Au₅CuNi₂ [P2/m] / PET-OMat-S (machine-learned potential) / shear sound speed (polycrystalline) 1.380 km s⁻¹ / Debye temperature from elastic constants 186.4 K
Hg₃ZnMg₄Se₂Te₆ [Cm] / MACE-MPA-0 (machine-learned potential) / shear sound speed (polycrystalline) 1.639 km s⁻¹ / Debye temperature from elastic constants 170.2 K
GaAlIn₂S₆ [R3] / MACE-MPA-0 (machine-learned potential) / shear sound speed (polycrystalline) 1.998 km s⁻¹ / Debye temperature from elastic constants 246.4 K
CSi₅ [C2/m] / GGA-PBE / shear sound speed (polycrystalline) 5.382 km s⁻¹ / Debye temperature from elastic constants 696.6 K